Simulation summary

r2SCAN+rVV10 gives C15H16N2O5S (space group P-1, #2) an effective mass of holes in a direction inclined at 23° to [1−11] of 23 m_0 and an effective mass of holes in a direction inclined at 24° to [110] of 42 m_0.

r2SCAN+rVV10 predicts that NbHSe2 (space group R3m, #160) has a mh (∥ ab) of 0.92 m_0 and an effective hole mass along the crystallographic c axis of 1.5 m_0.

r2SCAN+U+rVV10 predicts that BaPb2MnBr8 (space group P2/m, #10) has an effective mass of holes in a direction inclined at 13° to [101] of 0.58 m_0, an effective mass of holes in a direction inclined at 15° to [10−1] of 1.8 m_0 and a mh* along b of 4.6 m_0.

r²SCAN gives Sr2PtN2 (space group I4/mmm, #139) a mh (∥ ab) of 1.4 m_0 and an effective hole mass along the crystallographic c axis of 0.36 m_0.

r²SCAN gives TlSmW2O8 (space group C2/c, #15) a mh* along b of 1.5 m_0, an effective mass of holes in a direction inclined at 6° to [10−1] of 1.7 m_0 and an effective mass of holes in a direction inclined at 19° to [101] of 2.1 m_0.

r2SCAN+rVV10 gives Pa2SeBr8 (space group C2/m) a mh* along b of 0.49 m_0 and a hole effective mass along [100] of 1.8 m_0.

r2SCAN+U gives Mg30CrVO32 (space group P4/mmm, #123) a mh (∥ ab) of 26 m_0.

r2SCAN+rVV10 gives Sr6AsN2I3 (space group C2/m, #12) a hole band mass in a direction inclined at 7° to [100] of 4.5 m_0, a mh* along b of 4.8 m_0 and an effective mass of holes at 7° to the ab-plane normal of 27 m_0.

r2SCAN+rVV10 gives C18H28CoF6O6 (space group P-1, #2) a hole effective mass along [100] of 16 m_0.

r²SCAN predicts that Rb2AgCuF8 (space group Immm, #71) has a hole effective mass along [100] of 2.9 m_0 and a mh* along b of 3.2 m_0.

r²SCAN predicts that NaLiGe2F6 (space group C2/c, #15) has a hole band mass in a direction inclined at 9° to [100] of 2.1 m_0, a mh* along b of 6.1 m_0 and an effective mass of holes at 9° to the ab-plane normal of 6.5 m_0.

r²SCAN gives Sr4Zr3TiO12 (space group P-1, #2) an effective mass of holes in a direction inclined at 5° to [110] of 2.6 m_0, an effective mass of holes in a direction inclined at 6° to [1−10] of 3.4 m_0 and an effective mass of holes at 4° to the ab-plane normal of 5.2 m_0.

r2SCAN+U predicts that C-type FeP3O9 has a hole band mass in a direction inclined at 9° to [100] of 4.3 m_0, a mh* along b of 7.5 m_0 and an effective mass of holes at 9° to the ab-plane normal of 33 m_0.

r2SCAN+U+rVV10 predicts that NaTiI4 (space group P2/m) has a mh* along b of 1.7 m_0, an effective hole mass along the crystallographic c axis of 2.4 m_0 and an effective hole mass mh along the reciprocal axis a* of 20 m_0.

r²SCAN gives Ca3P6O6N8 (space group P-3, #147) a mh (∥ ab) of 1.1 m_0 and an effective hole mass along the crystallographic c axis of 48 m_0.

r2SCAN+rVV10 predicts that Tl2Hg3S4 (space group C2/c, #15) has a mh* (5° from c) of 0.87 m_0, a mh* along b of 0.96 m_0 and an effective mass of holes at 5° to the bc-plane normal of 1.2 m_0.

r²SCAN gives LaWN3 (space group C2/c, #15) an effective mass of holes at 11° to the bc-plane normal of 1.6 m_0, a mh* (11° from c) of 3.1 m_0 and a mh* along b of 6.1 m_0.

r²SCAN predicts that Ag2Al2Se3S (space group C2, #5) has an effective mass of holes at 20° to the ab-plane normal of 1.0 m_0, a mh* along b of 1.4 m_0 and a hole band mass in a direction inclined at 20° to [100] of 2.2 m_0.

r2SCAN+rVV10 gives MgIn2Te4 (space group R-3m, #166) a mh (∥ ab) of 0.94 m_0 and an effective hole mass along the crystallographic c axis of 43 m_0.

r²SCAN gives Ba3LaTa3O12 (space group R3m, #160) a mh (∥ ab) of 4.2 m_0 and an effective hole mass along the crystallographic c axis of 5.0 m_0.

r2SCAN+rVV10 gives Rb3Sc2CrTe6 (space group C2/m, #12) a hole effective mass along [100] of 0.32 m_0, a mh* along b of 0.34 m_0 and a hole effective mass perpendicular to the ab plane of 3.5 m_0.

r2SCAN+rVV10 gives RbSmGeS4 (space group P21/m) a mh* along b of 0.35 m_0, a hole band mass in a direction inclined at 5° to [100] of 4.7 m_0 and an effective mass of holes at 5° to the ab-plane normal of 10 m_0.

r2SCAN+rVV10 predicts that CsSnBrF2 (space group Cm, #8) has a mh* along b of 3.0 m_0, a hole effective mass along [100] of 3.8 m_0 and a hole effective mass perpendicular to the ab plane of 29 m_0.

r²SCAN predicts that LiTl3Mo2O8 (space group P63mc, #186) has a mh (∥ ab) of 1.1 m_0 and an effective hole mass along the crystallographic c axis of 35 m_0.